Computed values

Sc(acac)3 adsorbed on Sc/Si-terminated ScSi(010) (axes c < a < b), acac: acetylacetonate by detailed balance with unit sticking on rev-vdW-DF2 (remark: this method missed its lab check on binding energies; the program warned about an electronic state) -> log10 of the rate constant for desorption in s⁻¹ at 200 °C -36.0, log10 of the rate constant for desorption in s⁻¹ at 300 °C -25.8, log10 of the rate constant for desorption in s⁻¹ at 400 °C -18.7
gas-phase reaction InCl2(NMe2) → InCl(NMe2) + Cl by a collision-limit estimate on CCSD(T)//PBE0-D3(BJ) (remark: not checked against measurements) -> common logarithm of an upper bound on the high-pressure-limit rate constant in s⁻¹ at 200 °C -21.0, common logarithm of an upper bound on the high-pressure-limit rate constant in s⁻¹ at 300 °C -14.1, common logarithm of an upper bound on the high-pressure-limit rate constant in s⁻¹ at 400 °C -9.3
the transition state in the aqueous cleavage of the Y-O bond of Y(OH)2(H2O)-OSi(OH)3 (a cluster model of a silicate of Y) by acid hydrolysis with H3O⁺, 3 further explicit waters, etchant at 1 mol/L, hydrolysis; at this point: Y-O breaks by ωB97M-V/SMD//B3LYP-D4 -> Wiberg bond index of the Y–O bond to the leaving group 0.09, intrinsic atomic orbital partial charge on the central yttrium atom 1.50 e, charge of the departing O atom in the intrinsic atomic orbital basis -1.05 e
ordered Ga0.25Al0.75P in #215, Bi on the P site (Bi_P), ordered alloy, elemental reference states for all atomic chemical potentials by HSE06 (remark: not checked against measurements) -> defect formation energy with EF halfway between the VBM and CBM 2.10 eV, preferred defect charge q with the electron chemical potential at mid-gap 0.00 e, ΔEf(q = +1) with the Fermi energy at the VBM 1.92 eV, ΔEf(q = 0) with the Fermi energy at the VBM 2.10 eV
amorphous InGaZnO4 (a-InGaZnO4), O atom (neighbours Ga at 1.81 Å (which has 4 O), Zn at 1.96 Å (4 O), Zn at 1.96 Å (4 O); 2.81 Å from the defect) at an O vacancy (charge 0; the missing O was bonded to 1 In, 1 Ga and 2 Zn; nearest metals In at 1.7 Å, Ga at 1.7 Å, Zn at 2.4 Å, Zn at 2.8 Å and In at 3.6 Å) by HSE06 ΔSCF on r2SCAN geometries (remark: not checked against measurements; a learned potential made the glass) -> XPS chemical shift ΔEb of the O 1s level relative to its mean in the defect-free film -0.49 eV
Pd5Cu5B2 in #216, r2SCAN-relaxed structure by PBEsol + Boltzmann transport with a constant relaxation time (remark: the same calculation in r2SCAN missed its lab check on Hall coefficients for a constant mean free path; may not be converged) -> normal Hall coefficient at 295 K (low field, negative for n-type conduction) -3.68 ×10⁻¹⁰ m³/C
loss of S⁻ from PS2 on gas-phase electron attachment to leave neutral PS by PBE0-D3(BJ)//ωB97X-D3(BJ) (remark: not checked against measurements) -> thermodynamic threshold energy at 0 K 1.28 eV
Ga-Zn-O in the amorphous phase (Ga:Zn at. ratio 2:1), O atom (neighbours Ga at 1.82 Å (which has 3 O), Ga at 1.90 Å (4 O), Ga at 1.96 Å (5 O); 2.89 Å from the defect) at an O vacancy (charge +1; the missing O was bonded to 2 Ga and 1 Zn; nearest metals Ga at 1.9 Å, Zn at 2.0 Å, Ga at 2.2 Å, Ga at 3.2 Å and Ga at 3.5 Å) by HSE06 on r2SCAN geometries (remark: a learned potential made the glass; this form is never the stable one in HSE06) -> l = 0 component of the spin population in the atom's PAW augmentation sphere 0.008 electrons, p component of the local spin magnetization in the PAW sphere 0.069 electrons
amorphous In-Ga-Zn-O (In:Ga:Zn = 2:1:2), O atom (bonded to 1 In and 3 Zn; 3.73 Å from the defect) at an O vacancy holding two H (charge +2; as one H on metal and a hydroxyl; the missing O was bonded to 2 In and 2 Zn; nearest metals In at 2.2 Å, In at 2.6 Å, Zn at 2.7 Å, Zn at 3.0 Å and In at 3.8 Å) by HSE06 on r2SCAN geometries (remark: such values missed their lab check; a learned potential made the glass; the structure isn't a minimum in HSE06; the sign means little, as η is near 1) -> C_Q(¹⁷O) -1.90 MHz
AlH(CH3)F adsorbate on Al-terminated γ-TiAl (110) by detailed balance with unit sticking on r2SCAN+rVV10//rev-vdW-DF2 (remark: the same calculation in rev-vdW-DF2 missed its lab check on binding energies; the slab's lower magnetic state isn't used) -> log10 of the rate constant for desorption in s⁻¹ at 200 °C -4.7, log10 of the rate constant for desorption in s⁻¹ at 300 °C -0.8, log10 of the rate constant for desorption in s⁻¹ at 400 °C 1.8
rhombohedral YOF in R-3m, As on F's site by r2SCAN -> unpaired electron number in the q = +4 state 0.0, unpaired electron number in the q = +2 state 0.0, unpaired electron number in the q = +1 state 1, unpaired electron number in the q = 0 state 0.0, unpaired electron number in the q = -1 state 1, unpaired electron number in the q = -2 state 0.0
gaseous TiBr2⁻, quartet, anion of: titanium dibromide by B2GP-PLYP-D3(BJ)//ωB97X-D3(BJ) (remark: a ground state's spin is unsure) -> doublet-state electronic energy with respect to the quartet state 0.15 eV
clean copper (111) surface, reaction [C4H10O3P]* + Ru(dmbd)(CO)3 → [C4H10O3P]Ru(dmbd)(CO)2* + CO (Ru(dmbd)(CO)3 = tricarbonyl(2,3-dimethylbutadiene)ruthenium) at a full inhibitor layer of butylphosphonic acid (bound by BuPO3H2 → PC4H10O3* + ½ H2; 5.4 per nm²), 1.48 nm² supercell by rev-vdW-DF2//r2SCAN+rVV10 (remark: not checked against measurements; from a constrained structure, not a true saddle) -> apparent activation energy relative to the separated reactants 5.43 eV, Ea from the adsorbed state 5.82 eV
polar Pca2₁ phase of Hf0.5Zr0.5O2 with 3.12 cat.% Sr and compensating vacancies on 1.56% of O sites, (111) film, -3% biaxial strain, Zr16Hf15SrO63 SQS cell, single domain, axis 1 = long axis, axis 3 ∥ P (fluorite reference) by PBEsol (remark: not checked against measurements) -> elastic stiffness constant C11 411 GPa, elastic stiffness constant C22 374 GPa, elastic stiffness constant C33 351 GPa, elastic stiffness constant C23 124 GPa, elastic stiffness constant C13 139 GPa, elastic stiffness constant C12 175 GPa
Mo/o-Hf0.5Zr0.5O2/Mo stack in short circuit ((001)-oriented Pca2_1 film, (110)-oriented metal), 8 cation planes thick, ordered alloy, bcc Mo strained to fit the film, abrupt single-domain model, polarization counted from cubic fluorite, with 1/2 O removed and 1/2 N added for each outermost cation at its top interface, polarized away from the top interface by r2SCAN+rVV10 (remark: not checked against measurements) -> out-of-plane electric field Ez inside the film (negative if antiparallel to P) -0.4 MV/cm
SiO2 layer on the (111) surface of silicon, interstitial H (charge -1; 0.5 Å into the amorphous SiO2 from the interface; nearest its centre are H at 0.0 Å, Si at 1.5 Å and O at 2.3 Å) in a stack by PBEsol on HSE06 geometries (remark: atoms' shifts narrowly missed their lab check; one small model of the interface) -> defect-induced initial-state Si 2p core-level shift for one atom 1.5 Å from the defect center -0.88 eV, defect-induced initial-state O 1s core-level shift for one atom 2.3 Å from the defect center -0.91 eV, defect-induced initial-state Si 2p core-level shift for one atom 2.6 Å from the defect center -0.76 eV, initial-state O 1s BE shift due to the defect for the atom with the lower of 2 distinct values 2.7 Å from its center -0.39 eV, defect-induced chemical shift of the oxygen 1s binding energy (initial state, one atom, higher-valued of 2 environments at 2.7 Å from the defect centre) -0.32 eV, defect-induced initial-state O 1s core-level shift for one atom 2.8 Å from the defect center -0.42 eV